DD-RSH-CAM gives Sn on Hf's site in HfO2 in P42/nmc a d_min(Sn–O), q = 0 of 1.99 Å, a magnitude of the Sn displacement from its lattice site for defect charge 0 of 0.03 Å, a d_min(Sn–O), q = -2 of 2.36 Å and a magnitude of the Sn displacement from its lattice site for defect charge -2 of 0.00 Å.
RPBE//rev-vdW-DF2 predicts that SiCl₃CH₃* dissociating to CH₃* + SiCl₃* on Si/Ti-terminated C54 TiSi₂(131) in the a < b < c axis convention (remark: the path may rise further; only an estimate, as no saddle converged; further bonds break past the saddle) has a forward barrier Ea,fwd, referenced to the adsorbed reactant of 0.91 eV and an ETS − E(gas-phase reactant) of 0.95 eV.
HSE06 on r2SCAN geometries predicts that an O atom (bonded to 2 Ga and 2 Zn; 3.25 Å from the defect) at an O vacancy (charge +2; the missing O was bonded to 1 Ga and 3 Zn; nearest metals Ga at 1.8 Å, Zn at 2.2 Å, Zn at 2.3 Å, Zn at 2.3 Å and Zn at 3.1 Å) in amorphous Ga-Zn mixed oxide with a molar Ga-to-Zn ratio of 1:2 (remark: such values missed their lab check; a learned potential made the glass) has a ¹⁷O quadrupole coupling C_Q (eQV_zz/h) of -2.90 MHz.
r2SCAN on r2SCAN+rVV10 geometries predicts that intact adsorbed WCl5 on pristine aluminum (111) substrate (coverage 0.91 × 10¹⁴ cm⁻²) (remark: may be in another magnetic state) has a Φ (with adsorbate) of 5.43 eV.
r2SCAN+rVV10 predicts that the band of the torsion of OH bonded to Si (mixed with the antisymmetric Si-O stretch of O bonded to two Si; one mode per cell) at the reacting site after the step O-H* + SiMe3(NC4H8) → O-SiMe2(NC4H8)* + CH4 on OH-terminated α-cristobalite SiO₂(101) with 4.9 single Si-OH groups per nm² (A_cell = 1.6 nm²) (remark: the product may have lower forms) has a proportion of the band due to the named motion of 32 %.
HSE gives the N–Al complex (N_C–Al_C) in diamond (carbon) (charge +1, spin 1/2, about Cs symmetry, nucleus: C with 4 C at 1.52 to 1.55 Å, 2.36 Å from the atom with the most spin, mean of 2 alike, the lower in isotropic coupling's size of 2 such) (remark: probably depends on the cell's size) an isotropic ¹³C hyperfine coupling constant of 7.08 MHz, a dipolar part of the ¹³C hyperfine interaction, (A∥ − A_iso)/2 of 3.28 MHz, a N↑ − N↓ in the atom's Voronoi cell of 0.022 electrons, a s-projected spin magnetization within the atom's PAW sphere of 0.002 electrons and a Np↑ − Np↓ in the atom's PAW sphere of 0.017 electrons.
DD-PBE0 on HSE06 geometries predicts that substitutional Y on the Si site (Y_Si) in zinc-blende SiGe in F4̄3m (an ordered alloy, charge 0, spin 1/2, about Cs symmetry, nucleus: Si with 4 Ge at 2.39 to 2.42 Å and 1 Y at 3.33 Å, 2.39 Å from the atom with the most spin) (remark: sensitive to the k-mesh) has a N↑ − N↓ in the atom's Voronoi cell of 0.017 electrons.
HSE06-D3(BJ)//r2SCAN+rVV10 gives the reaction O-H* + ZrCp(NMe2)3 → O-Zr(C5H5)(NMe2)2* + HNMe2 (first ligand exchange) on 2×1-reconstructed silicon (100) surface with each dimer capped by one OH and one H, every OH at the same end along the row (lateral cell size 1.18 nm²) (remark: r2SCAN+rVV10 missed its lab check on barriers; a barrierless path may exist; the saddle may be that of another motion) an activation energy (from an intermediate) of 0.05 eV, a barrier height measured from the separated reactants of -1.09 eV, a transition-state energy relative to the adsorbed products of 0.73 eV and an overall energy barrier including desorption (largest rise from any state to a subsequent one) of 0.15 eV.
HSE06 on r2SCAN geometries predicts that an O atom (bonded to 4 In at 2.07 to 2.24 Å) in amorphous In-Zn mixed oxide with a molar In-to-Zn ratio of 5:1 (pristine, quenched model 7) (remark: such values missed their lab check; a learned potential made the glass; the sign means little, as η is near 1) has a ¹⁷O quadrupole coupling C_Q (eQV_zz/h) of -2.31 MHz.
HSE predicts that vanadium (V, which isn't a vacancy) on Sb's site in stibnite Sb2S3 in Pnma (on the 4c site with 5 S neighbours at a mean 2.70 Å) has a d_min(V–S), q = +2 of 2.05 Å, a magnitude of the V displacement from its lattice site for defect charge +2 of 0.75 Å, a d_min(V–S), q = +1 of 2.08 Å, a magnitude of the V displacement from its lattice site for defect charge +1 of 0.74 Å, a d_min(V–S), q = 0 of 2.35 Å and a magnitude of the V displacement from its lattice site for defect charge 0 of 0.34 Å.
HISS predicts that the vacancy–Hf complex (Vac_N–Hf_Si) in beta-silicon nitride (N site with 3 Si ligands, mean bond length 1.73 Å, net spin moment 0 μB when the charge is -1 and 1 μB when it is -2, metastable geometry at charge -2) (remark: such values missed their lab check) has a reorganisation energy λ for q = -1, starting at the q = -2 equilibrium geometry of 0.70 eV, an electron–phonon coupling strength (Huang–Rhys factor) in charge state -1, from the geometry of charge state -2 of 13, an effective vibrational energy ħΩ of the charge -1 state along the -1/-2 configuration coordinate of 43 meV, a reorganisation energy λ for q = -2, starting at the q = -1 equilibrium geometry of 0.68 eV, an electron–phonon coupling strength (Huang–Rhys factor) in charge state -2, from the geometry of charge state -1 of 12 and an effective vibrational energy ħΩ of the charge -2 state along the -1/-2 configuration coordinate of 44 meV.
LAK on r2SCAN geometries gives a Zn atom (with a share of the trapped electrons; neighbours O at 1.98, 2.06 and 2.09 Å; nearest metal Zn at 2.60 Å; 1.67 Å from the defect) at an O vacancy (charge 0; the missing O was bonded to 1 In and 3 Zn; nearest metals Zn at 1.7 Å, Zn at 1.7 Å, Zn at 1.7 Å, In at 2.5 Å and In at 3.4 Å) in amorphous In-Zn mixed oxide with a molar In-to-Zn ratio of 1:5 (remark: such values missed their lab check; a learned potential made the glass) an electric quadrupole interaction constant C_Q(⁶⁷Zn) of 15.5 MHz and an EFG asymmetry parameter η of 0.56.
RPBE//r2SCAN+rVV10 gives the etch step *Al + *OH + HF(g) + H2O(g) → *Al-F + H2O(g) + H2O(g) (HF turning OH into H2O, with H2O as the proton's relay) on Al₂O₃(11̄02) (α phase) with a hydroxylated surface of 4.1 terminal and 4.1 bridging OH per square nanometre (1.22 nm² slab model) (remark: not checked against measurements; a higher saddle may lie on the way; the barrier may be largely the molecule's release from another site; the saddle covers only a later part of the step; the saddle covers only part of the step) a transition-state energy relative to the adsorbed products of 1.95 eV.
r2SCAN + T-matrix and Boltzmann transport predicts that substitutional Pd on the Mg site (Pd_Mg) in magnesia (MgO) (defects of charge +2 at 1×10²⁰ cm⁻³, 300 K, single-mode relaxation time approximation, no scattering by free electrons or holes) (remark: this method missed its lab check on dopants that give free carriers; the defect's scattering is probably a little low) has an upper cutoff frequency for 50% of the cumulative phonon thermal conductivity of 6.1 THz and a Λph at 50% cumulative κph of 25 nm.
RPBE+D4 gives Si at the coherent interface of Cu(111) with two sheets of h-BN (one solute atom per 0.66 nm², matched at 1:1 surface cells, rotated by 0°, BN strained by 0.7% and 0.7%) (remark: not checked against measurements; an idealized interface, with no sites tried inside the BN) a ΔE_seg for the most stable segregation site, bulk Cu substitutional reference (negative = attractive) of -0.31 eV.
r2SCAN on HSE06 geometries predicts that the Zn–F complex (Zn_In–F_O) in bixbyite indium(III) oxide in Ia3̄ (charge +1, spin 1/2, on the In site with 6 O at a mean 2.19 Å, about C1 symmetry, nucleus: O with 1 Zn at 2.05 Å and 3 In at 2.24 to 2.39 Å, 2.57 Å from the atom with the most spin) (remark: in a test radical the isotropic part was over 25% off the all-electron value) has an isotropic ¹⁷O hyperfine constant A_iso of -59.0 MHz and an axial component of the ¹⁷O hyperfine tensor, (A∥ − A_iso)/2 of -55.6 MHz.